DFT results

* Al2AuTi3 in P4/mmm, no. 123, keeping the Ti3CuAl2 lattice: HSE06 calculated E_g 0.00 eV
* Mo2S4Te2W in Cm, no. 8, -1% axial strain in the [010] direction: r2SCAN+D3(BJ) calculated E_g 0.88 eV
* Y3Ir2Zn in P4/mmm, on the lattice of Y3Ir2Au: HSE06 calculated E_g 0.00 eV
* Cd4S3Te in P3m1: B3PW91 calculated E_g 1.06 eV
* Al4Co3Cu in P4/mmm, no. 123: optPBE-vdW calculated E_g 0.00 eV
* tetragonal OPd, +1% axial strain in the [001] direction: HSE06 calculated E_g 0.92 eV [experimental value: unstrained OPd (P42/mmc): band gap 1.0 eV]
* In2SSe2 in Cm, no. 8: r2SCAN+D3(BJ) calculated E_g 1.27 eV
* normal spinel O4SnZn2, keeping the Zn2PbO4 lattice: HSEsol+SOC calculated E_g 2.20 eV